First-principles data

TiAgAl (P3m1) was studied in HSE03 (remark: doubtful: the step to a band edge, which was taken from another method's bands, may not hold here), where its calculated band gap equals 0.00 eV.
Within PBE, CdSiN2 (R3m) is found to have an a of 3.160 Å, a unit-cell parameter c of 17.29 Å, a volumetric mass density of 5.615 g/cm^3 and an average nearest-neighbour interatomic distance of 1.843 Å.
Cd₂SeTe (R3m) (-2% biaxial strain in the (0001) plane) was studied in PET-OMAD-S (machine-learned potential) (remark: without LO-TO splitting), where its highest Γ-point phonon frequency equals 179 cm-1.
GaAlAsSb (P3m1) was studied in r2SCAN (remark: without LO-TO splitting), where its highest Γ-point phonon frequency equals 325 cm-1.
Within HSE06@PBE, InGaAl₄N₆ (P3m1) (+0.8% biaxial strain in the (11-20) plane) is found to have a calculated band gap of 2.50 eV.
TaAl5 (R-3c) was studied in LDA, where its DOS near EF (about ±0.4 eV) equals 0.268 states/eV per atom.
Within PBE, SrRuO₃ (Imma) (+1.5% biaxial strain in the (001) plane, other dimensions held) is found to have a net magnetization of 0.39 μB/atom. When unstrained SrRuO3 (orthorhombic) is measured, the saturation moment per atom is 0.28 μB (low temperature).
Within GW (G0W0@PBE), Li₂GeMoO₆ (R3̄) (at 8 GPa) is found to have a calculated band gap of 3.75 eV.